DFT results

formula & symmetry & method & calculated fundamental gap including spin–orbit effects [eV] \\
\hline
Y$_8$Rh$_3$Pt$_2$ & Cmmm, No. 65 & r²SCAN & 0.00 \\